[HSE06 on r2SCAN geometries] a-InGaZnO4 (cooling rate 3 K/ps), O atom (bonded to 1 In and 2 Ga at 1.84 to 2.15 Å), defect-free, melt-quenched sample 8 (remark: such values missed their lab check; a learned potential made the glass): quadrupole coupling C_Q of ¹⁷O = 2.58 MHz
[r2SCAN meta-GGA] amorphous mixed oxide of indium, gallium and zinc in the atomic proportions 10:1:1, O atom (bonded to 4 In; 3.28 Å from the defect) at an O vacancy (charge 0; the missing O was bonded to 3 In; nearest metals In at 1.5 Å, In at 1.9 Å, In at 2.6 Å, In at 3.0 Å and In at 3.5 Å) (remark: such values missed their lab check; a learned potential made the glass): quadrupole coupling C_Q of ¹⁷O = 3.19 MHz, field-gradient asymmetry η = 0.21